Computed values

According to Eliashberg theory (on r2SCAN's linear response, with PBEsol's spin-orbit correction), Lu5Pb3 [P63/mcm] has a γ (r2SCAN, with SOC correction if any) of 12.00 mJ/(mol K²), a superconducting transition temperature from anisotropic Eliashberg theory in r2SCAN, including any correction for spin-orbit coupling of 0.0 K, an electron-phonon coupling constant λ of 0.22, a superconducting critical temperature T_c (isotropic Migdal–Eliashberg, r2SCAN, with any spin–orbit coupling correction) of 0.0 K, a λ⟨ω²⟩ (r2SCAN, with any SOC correction) of 25 meV² and an ω_log of 9.2 meV.

According to r2SCAN+U, Cr₂GeSeO₈ [Cmmm, #65] has a bulk modulus B_0 of 231 GPa.

At the DFT-r2SCAN level, Ni₄Be₃Si [R3̄m, #166] shows a calculated band gap of 0.00 eV.

At the DFT-HSE06 level, GeS2 [Fdd2] shows a calculated lowest direct bandgap of 3.64 eV.

According to DFT-r2SCAN, wurtzite ZnS [P6₃mc, #186] has a r2SCAN phonon thermal conductivity in the a direction at room temperature from Boltzmann transport theory of 36.53 W/m·K, a κ_ph(300 K) parallel to b from the Peierls–Boltzmann equation at the r²SCAN level of 36.53 W/m·K, a lattice contribution to the c-axis thermal conductivity at room temperature from Boltzmann transport theory at the r2SCAN level of 37.89 W/m·K, a thermal-conductivity-weighted median phonon mean free path at room temperature from r2SCAN BTE calculations of 394.7 nm, a Tr(κ_L)/3 of the isotopically pure material at room temperature (BTE, r2SCAN functional) of 40.60 W/m·K and a 4-phonon to total scattering rate ratio τ_4ph⁻¹/τ_tot⁻¹ for heat-carrying modes at room temperature (r2SCAN) of 20.4 %. Experiment gives ZnS (wurtzite, P63mc) a thermal conductivity of 27 W/(m K) (in the basal plane). Experiment gives ZnS (zincblende, F-43m) a thermal conductivity of 0.264 W/(cm K), or 26.4 W/(m K) (273 K).

At the DFT-r2SCAN level, Ti₂MoCu [P4/mmm, #123] shows a r²SCAN fraction of the positive part of CTE(300 K) compensated by modes with γ_i < 0 of 0.00 %, a fully quasi-harmonic mean linear thermal expansivity at room temperature computed with r2SCAN of 9.4 ×10⁻⁶ K⁻¹ and an Eα² at room temperature (Young's modulus E, mean linear CTE α from r2SCAN) of 8.7 J/(m³ K²).

At the DFT-r2SCAN level, LaPd₅ [P6/mmm, #191] shows a formation energy of -0.59 eV atom⁻¹.

According to DFT-r2SCAN, Co2TiGe [F-43m] has a flat-surface solar absorptance of 45 %, a T_vis (daylight, 10 nm thick film) of 24 %, a quasi-static Q_LSPR (−ε_1/ε_2) at 633 nm of 0.00, a reflectance at 633 nm of 52 %, a mean interband contribution to Im ε between 800 and 2500 nm of 34.7 and a mean absorption cross section per unit volume of a small sphere in water at wavelengths from 700 to 1350 nm of 3.4 μm² per μm³.

According to DFT-r2SCAN, the (211) surface of Mg4AgZn [I422] has a γ_surf of 0.83 J m⁻².

According to the bands' velocities (r2SCAN, with PBEsol's spin-orbit correction), Mg₂Tl [P6̄2m, #189] has a ħω_p (r²SCAN) of 4.91 eV.

According to DFT-r2SCAN, Ba₂Sc₂O₅ [Ima2, #46] has a r2SCAN high-frequency relative permittivity of 3.98.

According to DFT-r2SCAN, Sm₅Zn [Cmcm, #63] has an atomic volume of 30.7 Å³ per atom.

According to DFT-r2SCAN, BaPd₂O₄ [I4₁/a, #88] has an atomic volume of 14.6 Å³ per atom.

According to DFT-HSE06, Ca₂GdO₃ [P3̄m1, #164] has a calculated band gap of 0.00 eV.

At the DFT-HSE06 level, Sr4SeS3 [Pm-3m] shows an atomic volume of 28.4 Å³ per atom.

According to DFT-HSE06, ZnSiAsP [Cc, #9] has a hole Fermi surface complexity factor (HSE06) of 1.0, a m_h* in the lightest direction (HSE06) of 0.23 m_0, a HSE06-calculated hole mass m_h along the highest-mass direction of 0.67 m_0, a minimum same-k energy spacing between the topmost valence band and the next near the valence band maximum in HSE06 of 0.10 eV, an assured valence-band Fermi surface complexity factor N_v*K* from HSE06 of 1.0 and an assured valence-band density of states effective mass at the HSE06 level of 0.38 m_0.

According to r2SCAN, for the best-conducting or the mean polarisation, Zr₂Cd [I4/mmm, #139] (remark: above a zero of ε1 at 1.16 eV that is too damped to count) has a lowest plasmon energy (best-conducting or mean polarization) of 13.39 eV.

At the r2SCAN+rVV10 level, LiSr2ReN4 [P21/m] shows a bulk modulus B_0 of 87 GPa.

At the r2SCAN+U level, Na₄Mn₃Sb₂O₁₀ [P1̄, #2] shows a G-modulus of 55 GPa and a Young's modulus (Y) of 140 GPa.

According to DFT-r2SCAN, Ca₃Al₃N₅ (101̄) [P1̄, #2] has a γ_surf of 1.23 J m⁻².

At the Boltzmann equation in r2SCAN, with Se's mass set to 32.1 level, PtSe [P4₂/mmc, #131] (temperature: 300, mass of: Se, mass: 32.1) shows a r2SCAN Boltzmann-transport lattice thermal conductivity κ_lat at room temperature, averaged over x, y and z, with the mass of one element artificially changed of 51.14 W/m·K, a lattice thermal conductivity along the most conductive direction at room temperature (BTE, r2SCAN, atomic mass of one element changed) of 52.42 W/m·K, a lowest directional κ_L at room temperature (r2SCAN, phonon BTE, mass of one element altered) of 48.57 W/m·K, a r2SCAN-BTE phonon thermal conductivity anisotropy factor (highest/lowest direction) at room temperature after changing the atomic mass of one element of 1.08, an isotopically pure average lattice thermal conductivity at room temperature (r2SCAN, BTE, one element's mass changed) of 53.45 W/m·K and an average phonon linewidth-to-frequency ratio at room temperature from the r2SCAN Boltzmann transport equation with the mass of one element modified of 0.25 %.

According to DFT-PBEsol, Sc₄Zn [C2/m, #12] (wavelength: 633, thickness: 10) has a colour coordinate b* of 2, a chroma √(a*² + b*²) of 2, a flat-surface solar absorptance of 42 %, a T_vis (daylight, 10 nm thick film) of 26 %, a width of the photon-energy range with indefinite permittivity of 0.00 eV and a polarization-dependent reflectance difference (633 nm) of 6 points.

According to DFT-r2SCAN, Tb₂Co₂In (061) [Cmmm, #65] has a γ_surf of 1.26 J m⁻².

At the DFT-r2SCAN level, Pd₂InTe [P6̄m2, #187] shows a calculated band gap of 0.00 eV.